First-principles data

DFT-PBE gives PbSnSTe [Pmmn] (+1.2% uniaxial strain along [001]) a volume of 30.0 Å³/atom.

SevenNet-l3i5 (machine-learned potential) gives SrPbZr2O6 [Pmm2] a lowest optical phonon at the zone centre (negative if imaginary) of 58.30 cm⁻¹.